First-principles data

Si(OMe)4 adsorbed on hydroxylated α-Al2O3(0001), with 15.3 bridging OH per nm², coverage 0.73 per nm², intact / r2SCAN+rVV10 / shortest hydrogen bond (O-H···O, from the surface's H to the acceptor) 2.00 Å / largest change in Si-O bond length on adsorption 0.014 Å / largest change in C-O bond length on adsorption 0.011 Å